Computed values

* Cr2ZrCP in Cmcm: r²SCAN magnetization 0.13 T, spin polarization P at the Fermi energy -5 %
* Co3FeN in Pm-3m: r²SCAN magnetization 1.81 T, spin polarization P at the Fermi energy -80 %
* Cr2Cu5O10 in P-1: r2SCAN+U magnetization 0.17 T, spin polarization P at the Fermi energy -100 %
* CoNiCsCl6 in P312: r2SCAN+U+rVV10 magnetization 0.094 T
* PuMn2Ba3O9 in P-3m1: r2SCAN+U magnetization 0.56 T, spin polarization P at the Fermi energy 100 %
* Bi2PtLa6 in P-62m: r2SCAN+rVV10 magnetization 0.040 T, spin polarization P at the Fermi energy -17 %
* Ga3UI7 in Cm: r2SCAN+U magnetization 0.048 T
* SnNb2Ti in P42/mmc: r²SCAN magnetization 0.20 T, spin polarization P at the Fermi energy 12 %
* Mn2NiAl in F-43m: r²SCAN magnetization 0.14 T, spin polarization P at the Fermi energy -10 %
* Ti5Ta2FeCo2 in P4/mbm: r²SCAN magnetization 0.026 T, spin polarization P at the Fermi energy 6 %
* NiFeZrSc in F-43m: r²SCAN magnetization 0.21 T, spin polarization P at the Fermi energy 39 %
* InMgSc3 in Cmcm: r²SCAN magnetization 0.080 T, spin polarization P at the Fermi energy -6 %
* Pt2SrBa3O9 in P-3m1: r²SCAN magnetization 0.10 T, spin polarization P at the Fermi energy -100 %
* U2I6Br in P1: r2SCAN+U magnetization 0.12 T
* NiPt8Ga2 in C2/m: r²SCAN magnetization 0.090 T, spin polarization P at the Fermi energy -3 %
* Pt4Rh3V2 in C2/m: r²SCAN magnetization 0.077 T, spin polarization P at the Fermi energy 5 %
* Mg3Y9C2 in P-3m1: r²SCAN magnetization 0.056 T, spin polarization P at the Fermi energy -64 %
* AuCuCoLa2 in Cmcm: r²SCAN magnetization 0.10 T, spin polarization P at the Fermi energy -26 %
* PtNiMn6 in P4/mmm: r²SCAN magnetization 0.84 T, spin polarization P at the Fermi energy -15 %
* Fr2CuCrS4 in Fddd: r2SCAN+rVV10 magnetization 0.050 T, spin polarization P at the Fermi energy 100 %
* BiSn3Rh4Ba2 in P-4m2: r²SCAN magnetization 0.016 T, spin polarization P at the Fermi energy 16 %
* Ni2MnTe3 in C2/m: r²SCAN magnetization 0.23 T, spin polarization P at the Fermi energy 7 %
* La6CN2 in C2/m: r2SCAN+rVV10 magnetization 0.046 T, spin polarization P at the Fermi energy -26 %
* CrCuRbTe2Se in P21/m: r2SCAN+rVV10 magnetization 0.18 T, spin polarization P at the Fermi energy 21 %